1. LiCu6Ge (P-6m2): DFT (LDA) formation energy -0.05 eV per atom
2. ScSnIO6 (P312): DFT (r2SCAN) (remark: doubtful: two programs disagree under PBEsol) static dielectric constant 60.9
3. alpha-SrSiO3, biaxially strained by +1.6% in the (100) plane, cell otherwise fixed: r²SCAN50 calculated smallest direct gap 9.552 eV
4. MnCo2Sn (Fm-3m), +3% uniaxial strain along [110], other dimensions held: DFT (LDA) density of states within about 0.2 eV of the Fermi level 0.366 states/eV per atom, mean Fermi velocity 4.908 10⁵ m/s, spin polarisation near the Fermi level 74.71 %, largest spin moment on one atom 3.114 μB [observed: unstrained MnCo2Sn (L2_1, Fm-3m): ordered moment 3.6 μB (for Mn)]